Calculated properties

Crystal, Symmetry, Case, Method, E_vac − EF [eV], lab value
cubic SnNi2Nb, Fm-3m, "(110) face, 8.7 Å film", DFT-LDA, 4.73, -
Sc3NiAl3Si2, -, "(10-10) film, about 11 Å thick (on the ordered crystal's own axes), with Ti for the outermost Sc", mBEEF, 4.03, -
cubic ZnRu2V, Fm-3m, "(110) face, 8.4 Å film", r²SCAN, 4.77, -
WTi3Mo2C6, C2/m, "(100) surface, 9.2 Å film", HSE, 3.95, -
cubic Al, P4132, "(001) face, 10.4 Å film", DFT-LDA, 4.20, "Al (fcc, Fm-3m): work function = 4.41 eV ((001) face)"
orthorhombic V3C, Pmmn, "(100) face, 10.4 Å film", r²SCAN, 4.70, -
trigonal Al2Ru3Ti, P-3m1, "(11-20) face, 8.5 Å film", MS0, 4.71, -
hexagonal Sn2ZnHf6, P-62m, "(10-10) face, 6.6 Å film", GGA-PBEsol, 4.05, -